Computed values

mBEEF gives the (11-20) trigonal YTlGeBr6 surface (space group P312) (10.8 Å thick layer) an ionisation energy of 6.9 eV.

r2SCAN gives a neutral Ar interstitial in rhombohedral La3Ru2 intermetallic (space group R-3c) (La-rich environment, 30 atoms per supercell) (remark: doubtful: the cells may differ in a second way, such as a distortion that only some of them made, so their differences needn't come from the stated change) an energy of formation of 1.9 eV.

r2SCAN gives a neutral Cu interstitial in trigonal CdHgZnS3 (cadmium mercury zinc sulfide) (space group P3m1) (24-atom supercell, elemental reference states) an energy of formation of 1.6 eV.

r2SCAN gives a Pd atom occupying a Pb lattice site in rocksalt lead(II) selenide (1 in every 16 substituted) (remark: doubtful: the moment doesn't fit the electron count, so bands are partly filled on this k-mesh) a calculated E_gap (HOMO-LUMO) of 0.000 eV.

PBEsol predicts that monoclinic VAu intermetallic (space group P21/m) has a calculated VBM–CBM gap of 0.0 eV.

r²SCAN+D3(BJ) predicts that the neutral O self-interstitial in monoclinic MgAgSe2O6 (space group C2/m) (30-atom supercell, elemental reference states) has an energy of formation of -0.6 eV.

r2SCAN gives monoclinic InGa2Al2As5 (indium gallium aluminum arsenide) (space group Cm) a DOS near E_F (about ±0.4 eV) of 0.431 states/eV per atom.

r2SCAN gives a (100) slab of tetragonal FeNi6 intermetallic (space group I4/mmm) (3.7 Å thick layer) a mean nearest-neighbor separation of 2.336 Å, a film thickness t from the outermost nuclear positions of 2.309 Å and a shortest interatomic contact of 2.274 Å.